[PBEsol+D3(BJ)] Na₄SeSO₈ (space group F222) (remark: doubtful: it includes the strain energy of another functional's geometry): ΔE_f = -1.72 eV/atom
[HSE06@PBE] GaAl5N6 (space group P31m), (10-10) surface, 14.1 Å film: calculated minimum direct band gap = 4.162 eV
[DFT (PBEsol)] FeCu (space group P4/mmm): atomic volume = 11.3 A^3/atom
[DFT (PBE)] TiAg(100) surface (space group P4/nmm), slab thickness = 8.5 Å: vacuum work function = 3.66 eV
[HSE06@PBE] ferroelectric orthorhombic ZrO₂(100) surface, slab thickness = 10.5 Å: calculated E_g = 5.45 eV; vs experiment: bulk ZrO2 (phase not stated): band gap 5.8 eV
[DFT-LDA] fcc Ru(111) surface, slab thickness = 17.6 Å: vacuum work function = 5.33 eV; vs experiment: Ru (hcp, P63/mmc): work function 4.7 eV
[PBE+D3(BJ)] ordered W₀.₅Mo₀.₅Se₂ (space group C2/m): atomic volume = 19.7 A^3/atom
[rev-vdW-DF2] Ta₃GeSi₅ (space group C2), neutral Si on the Ta site (Si(Ta)) (10-fold site), pure-element reservoirs, 27-atom supercell (remark: doubtful: it includes the strain energy of another functional's geometry): formation energy E_f = 4.03 eV
[DFT (PBE)] ScVSi2 (space group Pmn21), (100) surface, 7.2 Å film: vacuum work function = 3.90 eV
[RPBE] Mg₃Ni₂₀B₆ (space group Fm-3m) (remark: doubtful: it includes the strain energy of another functional's geometry): ΔE_f = -0.28 eV/atom
[DFT (PBEsol)] CuP₂(110) surface (space group P2₁/c), slab thickness = 7.1 Å: vacuum work function = 4.65 eV
[SevenNet-l3i5 (machine-learned potential)] ordered InP₀.₅Sb₀.₅ (space group R-3m): lowest ω_opt(Γ) (< 0 if imaginary) = 47.10 1/cm